DFT results

Compound; Symmetry; System; Functional; Near-Fermi-level density of states (DOS, window half-width ≈ 0.4 eV) [states/eV per atom]; Elastic strain energy [meV per atom]; Average in-plane stress (tensile positive) [GPa]
NbTi3O8; P2/m; +1% biaxial strain in the (010) plane; GFN1-xTB (tight binding); 0.297; 1.070; 2.122